First-principles data

Compound  Functional  Remark  log10(k∞,max/s⁻¹) at 200 °C  log10(k∞,max/s⁻¹) at 300 °C  log10(k∞,max/s⁻¹) at 400 °C
gas-phase reaction ZnCl(NHtBu) → ZnCl + NHtBu  a collision-limit estimate on r²SCAN-D4//PBE0-D3(BJ)  not checked against measurements  -14.6  -8.8  -4.7
gas-phase reaction WF6(PMe3) → WF6 + PMe3  a collision-limit estimate on ωB97M(2)//PBE0-D3(BJ)  not checked against measurements  11.0  12.1  12.9
gas-phase reaction Se(NHtBu)2 → Se(NHtBu) + NHtBu  a collision-limit estimate on CCSD(T)//PBE0-D3(BJ)  not checked against measurements  -2.1  2.0  4.8
gas-phase reaction ScCl2(OMe) → ScCl2 + OMe  a collision-limit estimate on r²SCAN-D4//PBE0-D3(BJ)  not checked against measurements  -34.6  -25.4  -19.0
gas-phase reaction ZnMe(tBu) → ZnMe + tBu  a collision-limit estimate on ωB97M(2)//PBE0-D3(BJ)  not checked against measurements  -9.5  -4.5  -1.0
the gas-phase reaction SnMe(NMe2)3 → Sn(NMe2)3 + Me  a collision-limit estimate on ωB97M(2)//PBE0-D3(BJ)  not checked against measurements  -11.6  -6.4  -2.8
gas-phase reaction MgCp(SiMe3) → MgCp + SiMe3  a collision-limit estimate on CCSD(T)//PBE0-D3(BJ)  not checked against measurements  -9.4  -4.7  -1.4
gas-phase reaction TaH5 → TaH4 + H  a collision-limit estimate on CCSD(T)//PBE0-D3(BJ)  not checked against measurements; the program warned about an electronic state  -13.0  -7.9  -4.3